Computed values

With r2SCAN+D3(BJ), we obtain for ordered SnS1.25Se0.5Te0.25 (P3m1, trigonal) (uniaxial strain ∥ [11-20]: -0.75%) a density of states within about 0.4 eV of the Fermi energy of 0.139 states/eV per atom, a strain-induced change in total energy of 0.490 meV per atom and an axial stress under uniaxial loading (tensile positive) of -0.762 GPa.